Q: What does ωB97M-V//ωB97X-D3(BJ) give for the gas-phase dissociation SiF3(OH)⁺ → SiF2(OH) + F⁺ (remark: not checked against measurements)?
A: The dissociation energy at 0 K is 11.73 eV.

Task: estimate the ωB97M-V//ωB97X-D3(BJ) result for the gas-phase fragmentation reaction [Sn(NH2)3]⁺ → [NH2]⁺ + Sn(NH2)2 (remark: not checked against measurements; a structure keeps a stray imaginary mode).
Answer: dissociation energy at 0 K 5.77 eV